Computed values

Task: estimate the ωB97M-V//ωB97X-D3(BJ) result for the gas-phase dissociation Nb(NtBu)(OH)2⁻ → Nb(OH)2⁻ + NtBu (remark: not checked against measurements).
Answer: reaction energy for dissociation at 0 K 5.35 eV

Task: estimate the ωB97M-V//ωB97X-D3(BJ) result for the gas-phase Cl-loss channel [WCl4Br]⁺ → [WCl3Br]⁺ + Cl (remark: not checked against measurements).
Answer: reaction energy for dissociation at 0 K 2.06 eV

Task: estimate the ωB97M-V//ωB97X-D3(BJ) result for the gas-phase dissociation HfCp(OH)3⁻ → Hf(OH)3⁻ + Cp (remark: not checked against measurements; the ion is at best metastable).
Answer: reaction energy for dissociation at 0 K 2.94 eV

Task: estimate the ωB97M-V//ωB97X-D3(BJ) result for the gas-phase dissociation WF6(NHMe2)⁺ (in loosely held pieces) → WF6⁺ + HNMe2 (remark: not checked against measurements).
Answer: reaction energy for dissociation at 0 K 5.88 eV